According to HSE06 ΔSCF, a Si atom (bonded to 4 Si at 2.32 to 2.40 Å; 1.2 Å into the Si from the interface) in a stack of model 2 of the SiO2/Si(001) interface (remark: atoms' shifts narrowly missed their lab check; one small model of the interface; the frozen core made Si's shifts 12% too large in test molecules) has a Si 2p BE shift (reference: mean Si⁰ peak position inside the Si layer) of -0.09 eV.